According to r2SCAN, the (2$\bar{1}$$\bar{1}$2) surface plane of Ti$_6$O (titanium oxide) [P$\bar{3}$1c, No. 163] has a surface energy of 2.29 J/m2. At the r2SCAN+U with the gap of HSE06, with independent particles level, Ca$_2$MnTiO$_6$ (calcium manganese titanium oxide) [P2$_1$/c, No. 14] shows a film's extinction coefficient k at 365 nm of 0.25 and a film's refractive index n at 365 nm of 3.03. At the r2SCAN level, the (001) surface plane of Ho$_5$BeS$_4$ (holmium beryllium sulfide) [I4/m, No. 87] shows a surface energy of 0.85 J/m2. At the HSE06+D3 level, MgHgSn$_2$P$_4$ (magnesium mercury tin phosphide) [I$\bar{4}$, No. 82] shows a net magnetic moment of 0.00 μB/atom. According to HSE06, Cd3 Mg2 S4 Te1 [I$\bar{4}$m2, No. 119] has a calculated least direct gap of 1.91 eV. According to Boltzmann equation in r2SCAN, with U's mass set to 183.8, delta-Lu$_6$UO$_{12}$ (temperature: 300, grain: 20, mass of: U, mass: 183.8) has a mean lattice thermal conductivity at 300 K by the Boltzmann equation in r2SCAN, with one element's mass changed of 4.82 W/(m K), a lattice thermal conductivity in its best direction at 300 K by the Boltzmann equation in r2SCAN, with one element's mass changed of 5.78 W/(m K), a lattice thermal conductivity in its worst direction at 300 K by the Boltzmann equation in r2SCAN, with one element's mass changed of 4.33 W/(m K), a ratio of the best direction's lattice thermal conductivity to the worst's at 300 K by the Boltzmann equation in r2SCAN, with one element's mass changed of 1.33, a mean lattice thermal conductivity with one isotope of each element at 300 K by the Boltzmann equation in r2SCAN, with one element's mass changed of 4.82 W/(m K) and a mean width of the phonons, as a share of their frequency, at 300 K by the Boltzmann equation in r2SCAN, with one element's mass changed of 2.10 %. According to r2SCAN, antiperovskite La3InN [Pm-3m] has a bulk modulus of 69 GPa. According to strained cells' stresses (r2SCAN+rVV10), CaY$_2$Te$_4$ (calcium yttrium telluride) [P2/m, No. 10] has a longitudinal modulus, as AMSET was given it of 69 GPa. At the r2SCAN level, CaCdPb intermetallic [P$\bar{6}$2m, No. 189] shows a formation energy of -0.51 eV/atom. At the r2SCAN+rVV10, from the optical spectrum level, CaPdIn [P-62m] shows a plasma energy of the free electrons of 4.56 eV. According to Boltzmann equation in r2SCAN+U, with Y's mass set to 200, A-site-ordered perovskite YCu3Mn4O12 [Im-3] (temperature: 300, mass of: Y, mass: 200.0) (remark: without scattering by electrons or spins; metallic, and in good metals electrons carry most of the heat; the lattice part leaves out scattering by electrons, so may be too high) has a lattice thermal conductivity along b at 300 K by the Boltzmann equation in r2SCAN+U, with one element's mass changed of 6.53 W/(m K) and a lattice thermal conductivity along c at 300 K by the Boltzmann equation in r2SCAN+U, with one element's mass changed of 6.53 W/(m K). According to r2SCAN+rVV10, Ge1 Hg1 Li2 O4 [I$\bar{4}$2m, No. 121] has a lattice thermal conductivity along a at 300 K by the Boltzmann equation in r2SCAN of 4.60 W/(m K), a lattice thermal conductivity along b at 300 K by the Boltzmann equation in r2SCAN of 4.60 W/(m K), a lattice thermal conductivity along c at 300 K by the Boltzmann equation in r2SCAN of 3.53 W/(m K), a free path beyond which half of the heat is carried at 300 K by the Boltzmann equation in r2SCAN of 12.7 nm, a mean lattice thermal conductivity with one isotope of each element at 300 K by the Boltzmann equation in r2SCAN of 4.31 W/(m K) and a share of the heat-carrying phonons' scattering that is by four-phonon collisions at 300 K by the Boltzmann equation in r2SCAN of 17.3 %. According to r2SCAN+rVV10, Cu2CdSiTe2Se2 [Fmm2] has a volume of 24.8 Å³/atom. According to r2SCAN, the (0001) surface of rhombohedral Bi2Te3 [R-3m] has a surface energy of 0.04 J/m2. At the Boltzmann equation in r2SCAN+rVV10, with S's mass set to 79 level, Bi2 O1 S2 [P4/nmm, No. 129] (temperature: 300, mass of: S, mass: 79.0) shows a mean lattice thermal conductivity at 300 K by the Boltzmann equation in r2SCAN, with one element's mass changed of 2.37 W/(m K), a lattice thermal conductivity in its best direction at 300 K by the Boltzmann equation in r2SCAN, with one element's mass changed of 3.16 W/(m K), a lattice thermal conductivity in its worst direction at 300 K by the Boltzmann equation in r2SCAN, with one element's mass changed of 0.78 W/(m K), a ratio of the best direction's lattice thermal conductivity to the worst's at 300 K by the Boltzmann equation in r2SCAN, with one element's mass changed of 4.06, a mean lattice thermal conductivity with one isotope of each element at 300 K by the Boltzmann equation in r2SCAN, with one element's mass changed of 2.37 W/(m K) and a mean width of the phonons, as a share of their frequency, at 300 K by the Boltzmann equation in r2SCAN, with one element's mass changed of 4.71 %. At the r2SCAN+U level, ferric selenate (Fe$_2$(SeO$_4$)$_3$) [P2$_1$/c, No. 14] shows a density of 3.90 g/cm³ and an energy above competing phases of -50 meV/atom. According to r2SCAN, the (112) surface of Zr2Cu [I4/mmm] has a surface energy of 1.94 J/m2. At the r2SCAN level, the (10$\bar{1}$7) surface plane of calcite-type indium(III) borate shows a surface energy of 1.20 J/m2. According to r2SCAN, the (110) surface plane of Ta$_5$Mo intermetallic [P4/mmm, No. 123] has a work function of 4.79 eV. At the r2SCAN level, Ti$_2$AlN (titanium aluminum nitride) [P6$_3$/mmc, No. 194] shows a plasma energy in r2SCAN of 3.94 eV, a resistivity at 300 K of a square wire 8 nm wide in r2SCAN of 29.0 μΩ cm, a phonon-limited resistivity at 77 K by Ziman's formula in r2SCAN of 0.95 μΩ cm, a Drude lifetime of the electrons at 300 K in r2SCAN of 17.6 fs, a rise of the phonon-limited resistivity with temperature at 300 K in r2SCAN of 0.456 % per K and a ratio of the highest to the lowest resistivity by direction in r2SCAN of 1.51. According to rev-vdW-DF2, Mg2Al2Se4S [P-3m1] has a density of 3.66 g/cm³ and an energy above competing phases of 32 meV/atom. At the PBEsol level, L21 ErAu$_2$In shows a shear modulus of 26 GPa and a Young's modulus of 73 GPa. According to r2SCAN, the (11$\bar{2}$0) surface plane of DyPdZn intermetallic [P$\bar{6}$2m, No. 189] has a surface energy of 1.28 J/m2. According to r2SCAN+U, SrZnV$_2$O$_7$ (strontium zinc vanadium oxide) [P2$_1$/c, No. 14] (remark: without LO-TO splitting) has a highest zone-center phonon frequency of 996 cm-1.